First-principles data

| Formula | Symmetry | Theory | Result |
|---|---|---|---|
| YSc4N5 | I4/m, tetragonal | PET-OMAD-S+D3(BJ) (machine-learned potential) | volume per atom 12 A^3/atom |
| Ge2Sn | Imm2 | SCAN | calculated band gap 0.0 eV |